Simulation summary

GAM predicts that Cs5CuO2Te (P4/mmm) (remark: doubtful) has an orientationally averaged effective hole mass (harmonic average) of 2.498 m_e.
r2SCAN+rVV10 predicts that orthorhombic In3AlSbAs3 (Amm2) has an orientationally averaged effective hole mass (harmonic average) of 0.083 m_e.